| formula | symmetry | system | functional | remark | result |
|---|---|---|---|---|---|
| bare Pt(111) | - | C atom (in CH3; bonded to 3 H, and to Pt of the surface) of the adsorbed product of the step SiMe3* → SiMe2* + Me* (earlier: SiMe3(NMe2) dissociates at its bond to NMe2), coverage 0.94 per nm² | r²SCAN on r²SCAN+rVV10 geometries | the program warned about the relaxation's electronic state; the product may have lower forms | Q_Bader of C (ground state) -0.12 e; Bader atomic charge q(C) in the core-hole final state, hole charge counted -1.04 e; change in adsorbate Bader electron population from the ground state to the core-hole state (overestimates electron transfer) 0.79 |
| β-Si3N4(0001) with 6.0 NH2 and 6.0 NH per nm² | - | reaction N-Si(SiCl3)Cl2* + NH2 → N-Si(SiCl3)Cl(NH2)* + Cl (ligand's substitution by a radical; following N-H* + Si2Cl6 → N-Si(SiCl3)Cl2* + HCl; the grafted Si is bonded to one NH of the surface; SiCl3 = trichlorosilyl), 1.50 nm² cell | transition-state theory on rev-vdW-DF2//r²SCAN+rVV10 | not checked against measurements; a barrierless path may exist | log10 of the gas-surface reaction rate per available site (s⁻¹) at a reactant partial pressure of 1 Torr and 400 °C 0.5; log₁₀ of the barrier-crossing rate constant (s⁻¹) starting from the initial state at 100 °C 6.7; log₁₀ of the barrier-crossing rate constant (s⁻¹) starting from the initial state at 200 °C 7.7; log₁₀ of the barrier-crossing rate constant (s⁻¹) starting from the initial state at 300 °C 8.3 |
| wurtzite GaN | - | complex of Ca replacing Ga and H at an interstitial site, +1 charge state, S = 1/2, symmetry close to C1 | HSE06 hybrid DFT | - | total calcium spin population 0.04 electrons; total gallium spin population -0.02 electrons; total hydrogen spin population 0.00 electrons; total nitrogen spin population 0.98 electrons |
| polar orthorhombic (Pca21) Hf0.75Zr0.25O2 with Al on 6.25% of the cation sites and compensating vacancies on 1.56% of the O sites | - | stress-free, one quasi-random Hf23Zr7Al2O63 cell | HSE06 hybrid DFT | not checked against measurements | VRH bulk modulus 196 GPa; Hill-averaged shear modulus 93 GPa |
| Ga-Zn-O in the amorphous phase (Ga:Zn at. ratio 1:1) | - | O atom (bonded to 1 Ga and 2 Zn; 3.34 Å from the defect) (the higher in coupling of 2 such) at an O vacancy (charge 0; the missing O was bonded to 1 Ga and 3 Zn; nearest metals Zn at 1.5 Å, Zn at 1.6 Å, Zn at 1.9 Å, Ga at 1.9 Å and Zn at 3.7 Å) | HSE06 on r²SCAN geometries | such values missed their lab check; a learned potential made the glass | electric quadrupole coupling constant C_Q of the O-17 nucleus 5.62 MHz |
| gas-phase formation of WH(O)2Cl and SiCl(CH3)3 from WO2Cl2 and SiH(CH3)3 via ligand exchange | - | - | PBE0-D3(BJ)//ωB97X-D3(BJ) | not checked against measurements | ΔrH(298 K) 15.5 kJ mol⁻¹ |
| amorphous In-Ga-Zn oxide (In:Ga:Zn = 10:1:1) | - | O atom (bonded to 4 In; 3.24 Å from the defect) at an O vacancy holding two H (charge 0; as two H on metals; the missing O was bonded to 3 In and 1 Ga; nearest metals Ga at 1.8 Å, In at 2.3 Å, In at 2.4 Å, In at 2.5 Å and In at 3.6 Å) | r2SCAN meta-GGA | not checked against measurements; a learned potential made the glass; includes a lasting rearrangement of the glass; with the core hole its sign may differ | initial-state contribution to the O 1s binding energy shift from the average over O atoms in the defect-free film 0.13 eV; initial-state chemical shift of the O 1s XPS binding energy from the same atom's defect-free value 0.02 eV |
| NbAl3 | I4/mmm | P migration by the interstitial mechanism, at the highest saddle for diffusion within the (001) plane, P next to 5 Al and 2 Nb, host Al displaced off the lattice sites | r2SCAN meta-GGA | - | lower vibrational energy ħω of P perpendicular to the migration path (host atoms fixed) 28 meV; energy ħω of the higher of the two P modes transverse to the diffusion path (frozen lattice) 59 meV |
| one scandium atom on an unsupported InSe monolayer with one selenium vacancy on the upper side | - | - | rev-vdW-DF2 on r²SCAN+rVV10 geometries | the same calculation in r2SCAN+rVV10 missed its lab check; a lower state that displaces an atom of the sheet isn't counted | E_sheet + E_free atom − E_sheet+atom at the most stable site 3.56 eV; ΔE at the most stable site, relative to an adatom on the defect-free sheet -0.33 eV |
| CH3 adsorbed on Al-terminated RuAl(100) precovered with 6.5 CH3 per nm² | - | in-plane cell area 1.07 nm² | rev-vdW-DF2 | the layer rearranges into a higher form than its reference, and a lower one may exist | sum of net atomic Bader charges over the adsorbate -0.73 e; adsorption-induced work function change 0.13 eV; highest harmonic wavenumber of the adsorbate 3002 cm⁻¹ |
| amorphous In-Zn oxide (In:Zn = 1:1) | - | In atom (neighbours O at 2.16, 2.21, 2.23, 2.25 and 2.32 Å; H at 1.80 Å; nearest metal Zn at 2.98 Å; 1.8 Å from the defect) at interstitial H (charge -1; as H on metal; nearest metals In at 1.8 Å, In at 2.7 Å, Zn at 2.9 Å, In at 2.9 Å and Zn at 3.5 Å) | r2SCAN meta-GGA | such values missed their lab check, which had only other elements; a learned potential made the glass; the structure isn't a minimum in HSE06; usually not the lowest form at this charge; the sign means little, as η is near 1 | ¹¹⁵In NQCC (C_Q) 211 MHz; η (EFG) 0.95 |
| gas-phase protolysis Ni(dmap)2 + N2H4 → Ni(NH2NH)(dmap) + Hdmap | - | Hdmap: 1-dimethylamino-2-propanol, dmap: 1-dimethylamino-2-propoxide | transition-state theory with Eckart tunneling on PBE0-D3(BJ)//ωB97X-D3(BJ) | the same calculation in ωB97M-V missed its lab check on rates; spin-contaminated; part of the path wasn't followed, so the barrier may be higher | log10 k_HPL at 100 °C (k in cm³/molecule/s) -22.4; log10 k_HPL at 200 °C (k in cm³/molecule/s) -20.7; log10 k_HPL at 300 °C (k in cm³/molecule/s) -19.5; log10 k_HPL at 400 °C (k in cm³/molecule/s) -18.7 |
| conversion of adsorbed CH3CH2I to adsorbed C2H5 plus adsorbed iodine on Ru(0001) covered beforehand by 1.3 COD per nm² | - | 1.59 nm² cell, cod: 1,5-cyclooctadiene | r²SCAN+rVV10//rev-vdW-DF2 | the same calculation in rev-vdW-DF2 missed its lab check on clean surfaces' barriers; the clean surface's cell may differ in width; further bonds break past the saddle | TS energy shift, covered minus clean surface, gas-referenced 0.23 eV |
| monoclinic HfO2 | - | complex of Al replacing Hf and Nb replacing Hf, energetically preferred configuration in each charge state | DD-r²SCAN | the pair may not be bound; the supercell may bias an open shell's anisotropy; not checked against measurements | P_min (q = -2, EF at VBM), lowest principal value of the elastic dipole tensor Pij (P > 0 for expansion) -14.5 eV; intermediate principal double-force moment of the defect (elastic dipole, positive = expansive), charge -2, Fermi level at the top of the valence band 0.1 eV; largest elastic dipole eigenvalue at charge -2, Fermi energy at the valence-band maximum (positive if the lattice expands) 4.4 eV |
| dissociation of adsorbed SiH3Cl into adsorbed SiH2Cl and H on the Cl-covered, Si-terminated TaSi2(10-12) surface (9.2 Cl nm⁻²) | - | in-plane cell area 1.53 nm² | rev-vdW-DF2 | this method missed its lab check on clean surfaces' barriers; the layer has a lower arrangement that the search missed; the barrier may be too high, as the path starts above the reactants' lowest state; the surface itself rearranges; counts from the reactant's rearranged layer; the top may be too high, as its layer is in a higher form than the reactant's; may include a further rebuilding of the surface; the layer is metastable; it binds differently on the clean surface | TS energy shift, covered minus clean surface, gas-referenced 2.24 eV |
| α-quartz SiO2(10-10) at a vicinal silanol density of 7.6 nm⁻² | - | reaction O-H* + InMe3 → O-InMe2* + CH4 (first ligand exchange), A = 1.31 nm² per surface cell | ωB97M-V//r²SCAN+rVV10 | r2SCAN+rVV10 missed its lab check on barriers | activation energy from the adsorbed state 0.58 eV; ΔE‡ measured from the infinitely separated reactants -0.20 eV; Eb,rev referenced to the adsorbed products 2.06 eV; overall reaction barrier, maximum energy rise from any state to a subsequent state, including product desorption 0.58 eV |
| tetragonal SrTiO3 | I4/mcm | Ru replacing Ti, charge +1, spin 3/2, about C1 symmetry, nucleus: O with 1 Ru at 1.90 Å, 1 Ti at 2.09 Å and 2 Sr at 2.72 Å, 1.9 Å from the atom with the most spin | PBEsol on HSE06 geometries | some of the distortion may be the host's own | isotropic hyperfine interaction with the oxygen-17 nucleus -1.52 MHz; axial component of the ¹⁷O hyperfine tensor, (A∥ − A_iso)/2 5.09 MHz; nuclear quadrupole coupling constant of ¹⁷O -3.67 MHz; net spin within the atom's Voronoi cell 0.198 electrons |
| reaction 5 Ti(CH3)2Cp2(g) + 13 SiH3N(CH3)2(g) → Ti5Si3(s) + 10 cyclo[CH(SiH3)CHCHCHCH](g) + 13 CH3NCH2(g) + 5 C2H4(g) + 16 H2(g) | - | - | CCSD(T) with measured sublimation enthalpies and rev-vdW-DF2's formation energy of the solid | - | enthalpy of reaction at 298 K 25.03 eV |
| hexagonal La2O3(0001) hydroxylated to 10.0 OH groups/nm² | - | O atom (in AlClHO; bonded to H and Al; accepting an H bond from O) of the adsorbed product of the step O-AlMeCl* + H2O → O-AlCl(OH)* + CH4 (earlier: AlMe2Cl monomer binds at O-H and loses Me as CH4), coverage 0.83 × 10¹⁴ cm⁻² | HSE06 ΔSCF on r²SCAN+rVV10 geometries | its lab check passed, but had no case like this; one of several forms of this termination; the surface is metastable, as it has a lower form; the substrate's O line converged slowly; the product may have lower forms; a little less sure, as it converged slowly | binding energy offset of the oxygen 1s photoemission peak from the substrate's own peak 3.56 eV |
| amorphous In-Ga-Zn-O (In:Ga:Zn = 3:2:1) | - | In atom (bonded to 5 O; to 6 O without the defect; 2.83 Å from the defect) at interstitial H (charge -1; as a hydroxyl; nearest metals In at 2.5 Å, In at 2.6 Å, Ga at 2.6 Å, In at 2.6 Å and In at 2.8 Å) | HSE06 on r²SCAN geometries | such values missed their lab check, which had only other elements; a learned potential made the glass; it may ionize in a larger cell; metals trap two of the electrons, and in HSE06 such forms are almost never as stable as charge +1 | ¹¹⁵In NQCC (C_Q) -130 MHz |
| Si(100)-(2×1):Cl with one Cl per dimer atom | - | etch step (*Ge)(*Si)(*SiCl)SiCl + Cl2(g) → (*Si)(*SiCl)SiCl2 + *GeCl (Cl2 breaking the Si-Ge back bond; Ge in place of one of the site's Si neighbours), simulation cell of 1.18 nm² | r²SCAN+rVV10 | - | equilibrium length of the product's new Si-Cl bond 2.08 Å; equilibrium length of the product's new Ge-Cl bond 2.26 Å |
| Si-terminated tetragonal WSi2(112) with one W atom 5.1 Å below the surface replaced by Pd | - | - | r²SCAN+rVV10 on rescaled rev-vdW-DF2 geometries | the same calculation in rev-vdW-DF2 missed its lab check on pure metals | energy to replace one tungsten atom with palladium using the elemental solids as reservoirs 1.47 eV |
| amorphous SiBCN with 8 at.% H (Si28B24N54C8H10 model) | - | reaction B-N + CH3OH → B-OCH3 + H-N of one molecule with one B-N bond, bond with min. ETS among those tested | rev-vdW-DF2 on r²SCAN+rVV10 geometries | barely checked against measurements; the glass is a bond-switching model; this glass's gap and easiest reactions may be those of defects; probably about 0.2 eV too low, to judge by coupled cluster on molecules; the molecule may have easier ways to react; the attacked bond doesn't fully break | activation energy Ea from the lowest-energy pre-reaction state at the bond -0.01 eV |
| In-Ga-O in the amorphous phase (In:Ga at. ratio 2:1) | - | O atom (bonded to 3 In and 1 Ga at 2.04 to 2.34 Å), defect-free, melt-quenched sample 5 | HSE06 on r²SCAN geometries | such values missed their lab check; a learned potential made the glass | electric quadrupole coupling constant C_Q of the O-17 nucleus 3.05 MHz |
| hydroxylated α-Al2O3(0001) slab bearing 15.3 bridging OH per square nanometer of surface | - | band of the O-H stretch of weakly hydrogen-bonded OH bonded to two Al (the 2nd highest in wavenumber of 3 such; 2 modes per cell) at the reacting site after the step Ru(dmbd)(CO)3 → Ru(dmbd)(CO)2* + CO (dmbd = 2,3-dimethylbutadiene), in-plane cell area of 1.4 nm² | r²SCAN+rVV10 | the product may have lower forms | average interatomic distance in the bonds that stretch 0.961 Å; bond-parallel Cartesian force constant k∥ between the two bonded atoms 48.8 eV/Å²; dHB(H···C/O) 2.33 Å |
| rocksalt Al0.75Sc0.25N co-doped with 8.33% Ti on the cation sublattice and 8.33% C on the anion sublattice | - | fully relaxed, single Al32Sc12Ti4C4N44 SQS | HSE06 on r²SCAN+rVV10 geometries | the same calculation in r2SCAN+rVV10 missed its lab check | ΔE relative to wurtzite 124.9 meV per formula unit |
| TS for the homogeneous vapor-phase exchange of ligands that converts GaH2(CH3) and SiH4 into GaH3 and SiH3CH3 | - | singlet PES | ωB97X-D3(BJ) | - | Ga-C distance (breaking bond) 2.13 Å; bond order (Mayer) of the Ga–C bond undergoing cleavage 0.56; Si-H distance (breaking bond) 1.72 Å; bond order (Mayer) of the Si–H bond undergoing cleavage 0.42; bond-forming Ga···H distance 1.66 Å; Mayer bond order of the forming Ga-H bond 0.48 |
| interstitial H near the SiO2/4H-SiC interfaces on both polar faces (model 3) | - | 1.7 Å into the 4H-SiC from interface 1, the Si face, (0001), of 4H-SiC against SiO2, bonded to 1 C at charge +1, bonded to 3 Si at charge -1 | HSE06 hybrid DFT | one site in one model; a metastable level; this method missed its lab check; includes rebonding | Franck–Condon level for +1 → 0 above the valence band top of 4H-SiC 3.03 eV; relaxation energy after the vertical transition from charge +1 to 0 0.58 eV; Franck–Condon level for 0 → +1 above the valence band top of 4H-SiC 1.69 eV; relaxation energy after the vertical transition from charge 0 to +1 0.76 eV; total mass-weighted displacement, +1/0 2.5 amu^½ Å |
| clean Ta(110) surface | - | Si atom (in C6H18N3Si; bonded to 3 N, and to Ta of the surface) of reacted SiH(NMe2)3 (split into C6H18N3Si (on Ta) and H (on Ta)), coverage 0.81 × 10¹⁴ cm⁻² | r²SCAN on r²SCAN+rVV10 geometries | other products may be lower | Q_Bader of Si (ground state) 1.71 e; Bader atomic charge q(Si) in the core-hole final state, hole charge counted 1.37 e; change in adsorbate Bader electron population from the ground state to the core-hole state (overestimates electron transfer) 0.85 |
| a single In adatom at an A step (with a square microfacet) of Al(111) | - | - | transition-state theory on RPBE with r²SCAN+rVV10's prefactor | the same calculation in r2SCAN+rVV10 missed its lab check on barriers; the prefactor is assumed, and may be tenfold off | per-path rate constant for interlayer exchange down the step at 25 °C 3.8e+07 s⁻¹; per-path rate constant for interlayer exchange down the step at 100 °C 2.9e+08 s⁻¹; per-path rate constant for interlayer exchange down the step at 250 °C 3e+09 s⁻¹; per-path rate constant for interlayer exchange down the step at 400 °C 1.1e+10 s⁻¹ |
| the aqueous equilibrium [Cr(C6H5O2)(H2O)4]²⁺ ⇌ [Cr(C6H4O2)(H2O)4]⁺ + H⁺ | - | ligand, in any protonation state: catecholate | ωB97M-V/SMD//B3LYP-D4 with 12 explicit outer waters | this method missed its lab check; the method's mean absolute error on like measurements is 1.6 log units | pK_a at 25 °C 0.5; ΔrG⦵(25 °C) 2.8 kJ mol⁻¹ |
| gas-phase reaction of Cu(dmap)2 with atomic hydrogen to give Cu(CH3N(CH3)CH2C(CH3)O)(dmap) and H2 | - | dmap: 1-dimethylamino-2-propoxide | ωB97X-D3(BJ) | spin-contaminated | activation entropy ΔS‡ at 298 K and 1 bar for the singlet pathway from isolated reactants -96.6 J/(mol K); zero-point vibrational energy contribution to the enthalpy of activation from separated reactants along the singlet path -2.0 kJ mol⁻¹ |